DFT results

MgCuAlTe3 (Cm); HSE06; mean Al-site bond distance (CN = 4) 2.645 Å
In3AlP2Sb2 (Cm); r2SCAN; mean Al-site bond distance (CN = 4) 2.572 Å
AgAuAl2O4 (C2); r2SCAN+D3(BJ); mean Al-site bond distance (CN = 4) 1.775 Å
In6AlAsP2Sb4 (Cm); r2SCAN; mean Al-site bond distance (CN = 4) 2.557 Å